At the rVV10 level, C6H8O4 (P-1, triclinic) shows a hole mass (harmonic mean over directions) of 3.816 m_e.
According to mTASK, Ag6O7Si2 (P2/c, monoclinic) (uniaxial strain ε = +3% along [010]) has an onset of strong absorption (10 per μm) of 2.694 eV, a reflectance at 589 nm of 15.07 %, a refractive index at 589 nm of 2.257, an extinction coefficient at 589 nm of 0.150, a refractive index at 193 nm of 1.885 and an extinction coefficient at 193 nm of 0.603.
At the HSE06 level, BaFeNiP2 (F222, orthorhombic) (remark: doubtful: the cell isn't fully relaxed) shows a formation energy of -0.81 eV/atom.
At the PBEsol level, AlCrNi6 (P4/mmm, tetragonal) shows a density of 8.355 g/cm³, a mean distance to the nearest neighbour of 2.449 Å, a lattice constant a of 3.497 Å, a lattice constant c of 7.007 Å and a mean distance from the Al site to its 12 nearest neighbours of 2.497 Å.
According to HSE06, As3Ga2In3P2 (Imm2, orthorhombic) has a longest distance from P to its first shell of neighbours of 2.557 Å.
At the PBEsol level, Al4Se5Te (C2, monoclinic) shows a density of 4.897 g/cm³, a mean distance to the nearest neighbour of 2.527 Å, a lattice constant a of 11.28 Å, a lattice constant b of 6.478 Å, a lattice constant c of 7.050 Å and a β of the conventional cell of 123.9 °.
At the PBEsol level, AlPd3 (Pm-3m) (on the lattice of CrPd3) shows a density of states within about 0.4 eV of the Fermi level of 0.721 states/eV per atom.
At the PBEsol level, Ca2NSbZn (P21/m, monoclinic) (-1% isotropic strain within the (100) plane) shows a volume of 21.0 Å³/atom.